1. ordered GaTe₀.₁₂₅Se₀.₈₇₅ (P3m1, no. 156), -1.5% uniaxial strain along [11-20]: B3LYP+SOC calculated direct gap E_g,dir 1.396 eV
2. CoNiCuGa₂ (P3m1, no. 156): AM05 mean atomic volume 12.9 Å^3/atom
3. BaGa2Sb (P4mm): DFT (r2SCAN) DOS within ~0.2 eV of E_F 0.308 states/eV per atom, Fermi-surface average of v_F 5.266 10⁵ m/s, ħω_p (directional average) 3.037 eV, in-plane Drude plasma frequency 3.681 eV, intraband plasma energy for polarisation parallel to the c axis 0.756 eV, (ρλ)_avg over directions 35.91 10⁻¹⁶ Ω m²
4. Mg₆Pd₂Ga (P3̄m1, no. 164): TM mean atomic volume 17.7 Å^3/atom